Simulation summary

Crystal	Space group	System	Functional	Remark	Result
MnFe6Al5	Cmmm	(010) surface, 18.0 Å film	BLYP	-	work function 4.05 eV
SnPb4Se5	C2/m, No. 12	-	DFT-PBEsol	-	V/N 28.0 A^3/atom
La2Rh2Zn	C2/c	-	rVV10	-	density of electronic states g(E) within roughly 0.2 eV on either side of the Fermi level 0.589 states/eV per atom
IrCuS2	P21/m, No. 11	(100) face, slab thickness = 11.8 Å	vdW-DF2	-	ionization potential (IP) 5.57 eV
Nb2Ti4CN5	C2/m, No. 12	(100) face, slab thickness = 4.5 Å	r2SCAN+D3(BJ)	doubtful	density of electronic states g(E) within roughly 0.2 eV on either side of the Fermi level 0.476 states/eV per atom
ZrNbNiP	P21/m	(010) surface, 7.1 Å film	HISS	-	work function 3.69 eV
Al6CuNi3Ru2	P4mm, No. 99	neutral antisite Cu on the Ru sublattice (Cu(Ru)) (site 2 of 2), 48 atoms per supercell	DFT (r2SCAN)	-	average outward relaxation of the first-neighbor shell around the defect 0.016 Å; largest displacement magnitude among host-lattice atoms 0.073 Å
RhTeCl	C2/m, No. 12	2D form, number of layers: 3	optB88-vdW	-	hole eff. mass (directional harmonic avg.) 2.998 m_0
Pd5Ag3	Fmmm	(110) surface, 11.4 Å film	TM	-	work function 5.03 eV
ScSH	P-6m2, No. 187	(11-20) face, slab thickness = 6.9 Å	HSE03	-	calculated energy gap 2.22 eV
Ni4PdCo	Cmmm, No. 65	-	DFT (r2SCAN)	doubtful: the cell isn't fully relaxed	V/N 11.4 A^3/atom
BiAg4Ca	F-43m, No. 216	-	r2SCAN+SOC	-	density of electronic states g(E) within roughly 0.4 eV on either side of the Fermi level 0.341 states/eV per atom
CdTlBr3	Pnma, No. 62	(001) face, slab thickness = 15.2 Å	HISS	-	ionization potential (IP) 7.19 eV
Be2Sn2PAs3	C2	-	r2SCAN+rVV10+SOC	-	calculated largest gap near E_F 0.877 eV; calculated energy gap between occupied and unoccupied states 0.877 eV
AuRuNb	Cmcm, No. 63	(100) face, slab thickness = 9.2 Å	hybrid DFT (HSE06)	-	density of electronic states g(E) within roughly 0.2 eV on either side of the Fermi level 0.512 states/eV per atom
Mo5Nb	C2/m, No. 12	(010) face, slab thickness = 4.5 Å	BEEF-vdW	doubtful: it includes the strain energy of another functional's geometry	surface energy 2.80 J/m²
WCo2Si3	P-4m2, No. 115	neutral antisite Co on the Si sublattice (Co(Si)) (site 2 of 3), 24 atoms per supercell	DFT (r2SCAN)	doubtful: the moment doesn't fit the electron count, so bands are partly filled on this k-mesh	total spin magnetic moment of the cell 2.485 μ_B; maximum local spin moment 1.985 μ_B
SnBa3N	P63/mmc, No. 194	(11-20) face, slab thickness = 15.1 Å	PET-OMAD-S (machine-learned potential)	-	surface energy 0.33 J/m²
SnRhS	P-1, No. 2	substitutional Se on the S site (Se(S)), 1 of 12 replaced	hybrid DFT (HSE06)	-	calculated largest gap near E_F 0.523 eV; calculated energy gap between occupied and unoccupied states 0.523 eV
Ti5Te8	C2/m, No. 12	neutral Te vacancy (V(Te)) (site 2 of 3), 26 atoms per supercell	mBEEF	-	density of electronic states g(E) within roughly 0.4 eV on either side of the Fermi level 0.826 states/eV per atom
Co2Sc2Si	P-1, No. 2	neutral Co vacancy (V(Co)), 30 atoms per supercell	vdW-DF3-opt1	-	density of electronic states g(E) within roughly 0.4 eV on either side of the Fermi level 0.850 states/eV per atom
Sn4CuAu2Co	P3m1, No. 156	(11-20) face, slab thickness = 4.1 Å	PET-OMat-S (machine-learned potential)	-	surface energy 0.69 J/m²
GaSc3O	Cmcm, No. 63	(110) face, slab thickness = 12.7 Å	HISS	doubtful: it includes the strain energy of another functional's geometry	surface energy 1.41 J/m²
Au2SrSiSe4	I222, No. 23	(100) face, slab thickness = 6.6 Å	DFT (r2SCAN)	-	EA 3.18 eV